HSE06 run on CsBe4As3 in P4/mmm, ε_[001] = -3%, uniaxial finished: strain averaged over the two transverse directions = 0.500 %
rVV10 run on C8H18N2S4 in C2/m finished: volume per atom = 10.8 Å^3/atom
SevenNet-l3i5 (machine-learned potential) run on ordered Ba0.5Sr0.5In2O4 in Pm, P = 12 GPa finished: volume per atom = 14.4 Å^3/atom
PBEsol run on ThFe2Si2 in I4/mmm finished: D(E) averaged from about 0.2 eV below to about 0.2 eV above EF = 0.637 states/eV per atom, GH = 93.10 GPa, Hill Young's modulus EH = 235.8 GPa, second-order elastic constant C11 = 283.5 GPa, second-order elastic constant C12 = 146.0 GPa, second-order elastic constant C13 = 106.5 GPa
r²SCAN+rVV10 run on O1-NiO2, ε_[1-100] = -0.8%, uniaxial finished: volume per atom = 9.5 Å^3/atom
PBEsol run on chalcopyrite CuGaSe2 in I-42d, biaxial ε∥ = -0.8%, (110) plane finished: median optical transition energy = 3.138 eV, energy difference ΔE with respect to the unstrained lattice = 1.178 meV/atom, avg. in-plane stress (+ = tension) = -1.046 GPa
PBEsol run on ordered Cs0.5K0.5O in C2/c finished: E_f = -1.11 eV/atom
EAM (force field) run on Co4Ni3 in I4/mmm (remark: without LO-TO splitting) finished: highest optical phonon frequency at Γ = 309 1/cm
r²SCAN run on CoRu5Sn6 in C2/m finished: polycrystalline longitudinal elastic wave velocity vl = 4.970 km s⁻¹, polycrystalline shear wave velocity = 2.558 km s⁻¹, elastic-constant Debye temperature TD = 317.4 K
r²SCAN+D3(BJ) run on Hf3S5Se in Cm finished: volume per atom = 22.7 Å^3/atom
PET-OMAD-S+D3(BJ) (machine-learned potential) run on C6H10ClNPbS2 in P-1 finished: lowest q = 0 optical phonon frequency ν_opt (minus sign if imaginary) = 29.79 1/cm
HSE06 run on ErPtO2 in R-3m, on the lattice of ErNiO2 finished: magnetization M = 0.74 μB/atom
HSE03 run on Sc2MnAuC in P4/mmm (remark: not the ground state) finished: D(E) averaged from about 0.2 eV below to about 0.2 eV above EF = 0.282 states/eV per atom, spin polarisation near the Fermi level = 40.58 %
r²SCAN run on Lu3CuO6 in P-1, ε_[010] = +1.5%, uniaxial finished: electron effective mass = 1.69 m_0
mBJ run on PtGeS in Pca21 finished: theoretical band gap = 1.16 eV
PBEsol+DMFT run on ScMnPd6 in P4/mmm finished: theoretical band gap = 0.00 eV
GW (G0W0 from HSE06) run on BaNaAlF6 in P312, P = 1.5 GPa finished: theoretical band gap = 11.39 eV
LDA run on beta-HgS in F-43m, ε_[111] = -2.4%, uniaxial finished: energy difference ΔE with respect to the unstrained lattice = 2.333 meV/atom, σ_uniaxial (tensile > 0) = -1.233 GPa
MACE-MPA-0 (machine-learned potential) run on Cu4CdSi2S7 in C2 finished: lowest q = 0 optical phonon frequency ν_opt (minus sign if imaginary) = 60.68 1/cm
rev-vdW-DF2 run on MoTa2Se3Te3 in P3m1 finished: E_f = -0.47 eV/atom
r²SCAN run on LuTiTaO6 in P-31c finished: electron effective mass = 1.73 m_0
GW (G0W0 from PBEsol) run on corundum-type Ga2O3 finished: theoretical band gap = 4.56 eV [measured: band gap 5.1 eV (α, corundum)]
LDA run on MnRhNiAl in Pmmm (remark: without LO-TO splitting) finished: highest optical phonon frequency at Γ = 365 1/cm
r²SCAN run on LaAgF4 in P4/mmm finished: E_f = -3.36 eV/atom
rev-vdW-DF2 run on Ti2ZnBr4 in C2/m, constrained to the Ti2HgBr4 lattice finished: theoretical direct gap Eg,dir = 0.261 eV
PBEsol run on beta1-K2UF6 finished: compression modulus = 49 GPa
PBE run on La2NiGa10 in I4/mmm finished: maximum local spin moment = 0.000 μ_B
PBEsol run on Sr3Sb2O8 in R-3m, biaxial ε∥ = -1%, (0001) plane finished: energy difference ΔE with respect to the unstrained lattice = 1.351 meV/atom, avg. in-plane stress (+ = tension) = -1.182 GPa
PBEsol run on Ga5N3As2 in R3m finished: cell length a = 3.486 Å, c-axis length = 43.94 Å, ρ_calc = 5.821 g/cm³, average nearest-neighbor distance ⟨dNN⟩ = 2.070 Å
HSE06 run on WSn3Se8 in P3m1 finished: theoretical band gap = 0.00 eV
HSE06 run on CeFeGe2 in Cmcm finished: volume per atom = 17.6 Å^3/atom
HSE06 run on MgCd3ZnS3Se2 in Cm, Cm order with 42% unlike pairs finished: cell length a = 13.76 Å, unit-cell parameter b = 4.122 Å, c-axis length = 10.15 Å, ρ_calc = 4.525 g/cm³, average nearest-neighbor distance ⟨dNN⟩ = 2.472 Å